DFT results

With SCAN, we obtain for monoclinic HfCrCuSe4 (P2/m, #10) a calculated E_gap of 0.28 eV.
Calculations on orthorhombic Al3InZn2 (Fmm2, #42) with GGA-PBEsol yield a mass density of 5.175 g/cm^3, a mean nearest-neighbour distance of 2.673 angstrom, a unit-cell edge length a of 5.216 angstrom, a unit-cell edge length b of 9.108 angstrom, a c-axis lattice parameter of 8.822 angstrom and a mean Zn-site bond distance (CN = 10) of 2.710 angstrom.
With GGA-PBEsol, we obtain for PbSi3C4 (P3m1) (+0.75% uniaxial strain along [11-20]) a volume of 12.1 Å³ per atom.
With revPBE, we obtain for PdNiGe2 (Pmn21) (remark: doubtful: it includes the strain energy of another functional's geometry) a formation energy per atom of -0.29 eV atom⁻¹.